Calculated properties

With DFT (r2SCAN), we obtain for tetragonal Hf2GeSiSe2 (space group P4/nmm) a bulk modulus of 114 GPa.

With DFT (r2SCAN), we obtain for tetragonal Ti2Pd2In (space group P4/mbm) a density of 8.30 g/cm³, an energy above competing phases of 8 meV/atom, a cohesive energy of 4.53 eV/atom and a states at Fermi level of 0.79 per eV per atom.